{"compound": "F7 Mg1 Rb1 Zr1", "space_group": "P2_1/m, no. 11", "method": "r²SCAN", "heat of formation [eV atom⁻¹]": -3.8}
{"compound": "Co1 Li2 O3", "space_group": "C2/m, no. 12", "method": "r2SCAN+U", "heat of formation [eV atom⁻¹]": -1.7}
{"compound": "Ni2 Rb1 Sb2 Zn4", "space_group": "I4/mmm, no. 139", "method": "r2SCAN+rVV10", "heat of formation [eV atom⁻¹]": -0.2}
{"compound": "Nb1 Pt2", "space_group": "Cmcm, no. 63", "system": "no spin", "method": "GGA-PBE", "heat of formation [eV atom⁻¹]": -0.7}
{"compound": "Co1 Ni1 Pt5", "space_group": "Amm2, no. 38", "method": "r²SCAN", "heat of formation [eV atom⁻¹]": -0.1}
{"compound": "Er4 F2 Ir2 Po2 Y3", "space_group": "Imm2, no. 44", "method": "r²SCAN", "heat of formation [eV atom⁻¹]": -1.7}
{"compound": "Cl6 Re1 Tl1", "space_group": "C2/c, no. 15", "method": "r2SCAN+rVV10", "heat of formation [eV atom⁻¹]": -1.0}
{"compound": "pseudo-hollandite TlCr5S8", "method": "r²SCAN", "heat of formation [eV atom⁻¹]": -1.0}
{"compound": "Cs1 O6 Ru1 Te1", "space_group": "Imma, no. 74", "method": "r2SCAN+rVV10", "heat of formation [eV atom⁻¹]": -1.4}
{"compound": "Cd1 F4 Ni1", "space_group": "P2/c, no. 13", "method": "r2SCAN+U", "heat of formation [eV atom⁻¹]": -2.4}
{"compound": "Ga1 Li1 Pd1 Ti1", "space_group": "F-43m, no. 216", "method": "r2SCAN+rVV10", "heat of formation [eV atom⁻¹]": -0.6}
{"compound": "Al1 Cd1 In1 Se4", "space_group": "I-4, no. 82", "method": "r2SCAN+rVV10", "heat of formation [eV atom⁻¹]": -0.8}
{"compound": "β-Y2Si2O7", "space_group": "C2/m", "method": "GGA-PBE", "heat of formation [eV atom⁻¹]": -3.2}
{"compound": "Cu3 Nd3 Sb4", "space_group": "I-43d, no. 220", "method": "r2SCAN+rVV10", "heat of formation [eV atom⁻¹]": -0.9}
{"compound": "ordered Na0.5Li2.5BN2", "space_group": "Cmmm, no. 65", "method": "r²SCAN", "heat of formation [eV atom⁻¹]": -0.9}
{"compound": "Ce1 Fe5 P3", "space_group": "Cmcm, no. 63", "method": "GGA-PBE", "heat of formation [eV atom⁻¹]": -0.7}
{"compound": "Ce1 F6 Mg1", "space_group": "R-3, no. 148", "method": "r²SCAN", "heat of formation [eV atom⁻¹]": -3.9}
{"compound": "Ni1 Ti2 W1", "space_group": "Fm-3m, no. 225", "method": "r²SCAN", "heat of formation [eV atom⁻¹]": -0.2}
{"compound": "Al1 Ir2 Sc1", "space_group": "Fm-3m, no. 225", "method": "r²SCAN", "heat of formation [eV atom⁻¹]": -1.1}
{"compound": "Mg6Cu7Al3Si2", "space_group": "C2/m", "method": "r²SCAN", "heat of formation [eV atom⁻¹]": -0.2}
{"compound": "Fe2 H6 N2 O3", "space_group": "P-1, no. 2", "method": "r2SCAN+rVV10", "heat of formation [eV atom⁻¹]": -0.8}
{"compound": "Cu1 Fe2 Na1 Se4", "space_group": "I-4, no. 82", "method": "r2SCAN+rVV10", "heat of formation [eV atom⁻¹]": -0.5}
{"compound": "Br2 C1 Cr2", "space_group": "P-3m1, no. 164", "method": "r2SCAN+rVV10", "heat of formation [eV atom⁻¹]": -0.5}
{"compound": "Al1 Co1 Sb2 Se6", "space_group": "Pmn2_1, no. 31", "method": "r2SCAN+rVV10", "heat of formation [eV atom⁻¹]": -0.5}